Crystal, Case, Method, Remark, Result
bare amorphous HfO2, "reaction Hf(NMe2)4 → Hf(NMe2)3* + NMe2* (Hf(NMe2)4 = tetrakis(dimethylamido)hafnium) at a full inhibitor layer of aniline (bound by aniline → C6H6N* + H*; 1.7 per nm²), less one molecule per cell,, 1.19 nm² cell, gas at 10 Pa", transition-state theory on ωB97M-V//r2SCAN+rVV10, "not checked against measurements; from a constrained structure, not a true saddle; one patch of a glass that a learned potential made; other bonds change too; the constraint may raise the top; the reference layer relaxed to a lower form; with estimated vibrations", "lg(k_rev/s⁻¹), T = 250 °C -6.1"
bare Mo(110), "reaction MoO2Br2 → MoO2Br* + Br* at a full inhibitor layer of butanethiol (bound by BuSH → C4H9S* + ½ H2; 5.9 per nm²), 1.54 nm² cell, gas at 10 Pa", transition-state theory on r2SCAN+rVV10, "not checked against measurements; from a constrained structure, not a true saddle; other bonds change too; the inhibitors move aside, over an unknown barrier; the top may be a constrained point on the way into the layer; with estimated vibrations", "lg(k_rev/s⁻¹), T = 400 °C -13.5"